First-principles data

Calculations on a (11-20)-oriented surface of trigonal LiLuSTe (P3m1) (6.1 Å thick layer) with TASK yield an electron affinity χ of 2.22 eV. Calculations on a nanosheet of monoclinic Mo2Se3Te (C2/m) (2 layers thick) with HISS+SOC yield an electron affinity χ of 3.55 eV. With r2SCAN meta-GGA, we obtain for a nanosheet of UO2F2 an electron affinity χ of 6.41 eV. Calculations on a (0 1 0)-oriented surface of monoclinic CdZn2S3 (Cc) (5.9 Å thick layer) with HSE06 hybrid DFT yield an electron affinity χ of 3.29 eV. With TASK, we obtain for a (1 0 0)-oriented surface of monoclinic GaAlP2 (C2/m) (19.3 Å thick layer) an electron affinity χ of 3.50 eV. With SG4, we obtain for a (0 1 0)-oriented surface of monoclinic Ca2SiO4 (C2/c) (11.0 Å thick layer) an electron affinity χ of 2.38 eV. Calculations on a (1 0 0)-oriented surface of orthorhombic RbBaBr3 (Pmmn) (7.3 Å thick layer) with DFT (PBEsol) yield an electron affinity χ of 1.56 eV. Calculations on a (1 0 0)-oriented surface of orthorhombic LaCN2F (Cmcm) (3.8 Å thick layer) with r²SCAN+SOC yield an electron affinity χ of 2.74 eV. With WC, we obtain for a (0 1 0)-oriented surface of orthorhombic Mg2ZnO3 (Cmmm) (12.7 Å thick layer) an electron affinity χ of 2.67 eV. Calculations on a (1 1 0)-oriented surface of beta-RbCrCl3 (12.0 Å thick layer) with r²SCAN+rVV10 (remark: not the ground state) yield an electron affinity χ of 2.78 eV. With DFT (PBEsol), we obtain for the (010) surface of Cu2TeSe3 (Cc) (11.4 Å film) an electron affinity χ of 4.41 eV. Calculations on a (0 0 1)-oriented surface of cubic Ca2NF (Fd-3m) (7.4 Å thick layer) with r²SCAN+D3(BJ) yield an electron affinity χ of 1.39 eV. Calculations on a (0001)-oriented surface of hexagonal Ag3Te (P6_3/mmc) (4.7 Å thick layer) with HSE06 hybrid DFT yield an electron affinity χ of 3.82 eV. Calculations on the (10-10) surface of Pb6Se5Te (P-3m1) (7.5 Å film) with MS0 yield an electron affinity χ of 4.11 eV. With HSEsol, we obtain for a (11-20)-oriented surface of rhombohedral MgCu2Se2 (R-3m) (3.9 Å thick layer) an electron affinity χ of 3.29 eV. With r2SCAN meta-GGA, we obtain for a (0 1 0)-oriented surface of rhombohedral CsPbAs (R3m) (6.5 Å thick layer) an electron affinity χ of 2.44 eV. Calculations on a nanosheet of trigonal MnS2O6F2 (P-3) (3 layers thick) with rVV10 yield an electron affinity χ of 3.76 eV. With HISS, we obtain for a (1 1 0)-oriented surface of monoclinic Pd3Zn2O8 (C2/m) (10.0 Å thick layer) an electron affinity χ of 5.76 eV. Calculations on a sheet of HfZr2S3Se3 (Cm) (1 layer) with HSE06+D3(BJ) (remark: doubtful) yield an electron affinity χ of 4.87 eV. Calculations on a (0 0 1)-oriented surface of scheelite-type ScVO4 (10.6 Å thick layer) with r2SCAN meta-GGA yield an electron affinity χ of 5.33 eV. Calculations on a nanosheet of Ca2MnI6 with DFT (PBEsol) yield an electron affinity χ of 3.98 eV. With r2SCAN meta-GGA, we obtain for a (1 0 0)-oriented surface of orthorhombic Mg2Cd2ZnS5 (Imm2) (8.0 Å thick layer) an electron affinity χ of 3.63 eV. With r2SCAN meta-GGA, we obtain for a (11-20)-oriented surface of rhombohedral InAlSb2 (R3m) (11.2 Å thick layer) an electron affinity χ of 4.07 eV. With SCAN+rVV10, we obtain for the (110) surface of Tl2ReCl2Br4 (C2/m) (11.5 Å film) (remark: not the ground state) an electron affinity χ of 4.67 eV.